Computed values

## ZrCu2Zn (P63/mmc)
r²SCAN results
minimum copper–zinc bond distance d$_{min}$: 2.52 Å
minimum zirconium–copper bond distance d$_{min}$: 2.66 Å

## Zr$_{3}$Co$_{8}$Ga (R3m, rhombohedral)
r²SCAN results
maximum ρλ over the transport axes: 18.0 ×10⁻¹⁶ Ω m²
current spin polarization: 49 %